harmonic transition-state theory on RPBE//rev-vdW-DF2 run on reaction Ti(N(CH3)2)3(Cp)* → Ti(N(CH3)2)3* + (Cp)* on Si-terminated C54-TiSi2(111) precovered with 2.8 (Cp) per nm², supercell area of 1.82 nm² (remark: may be too fast, as any rise to the separated fragments isn't counted) finished: log₁₀ of the reaction probability per gas-surface collision at 300 °C, without blocking by the layer = -47.5
LAK on r2SCAN geometries run on amorphous In-Ga-Zn oxide (In:Ga:Zn = 3:2:1), In atom (bonded to 6 O at 2.12 to 2.23 Å), defect-free, quenched sample 4 (remark: such values missed their lab check, which had only other elements; a learned potential made the glass) finished: ¹¹⁵In C_Q = 151 MHz